According to LDA, the point defect Vac_Sb[0] (site 1 of 5) in ordered GaAs0.375Sb0.625 (Pm, No. 6) (32-atom supercell, referenced to the pure elements) (remark: doubtful: it includes the strain energy of another functional's geometry) has an E_f of 2.8 eV.
According to GW (G₀W₀@PBEsol), the (100) facet of Sr4PbSe5 (I4/m, No. 87) (t_film = 4.9 Å) has a calculated bandgap of 2.2 eV.